We ran DFT (PBEsol) on KLiNb₂O₆ in R3, #146 (remark: doubtful: the cell and its end members may not have kept one structure) and found that its formation energy referenced to the R3c phases of LiNbO₃ and KNbO₃ is 50.85 meV atom⁻¹.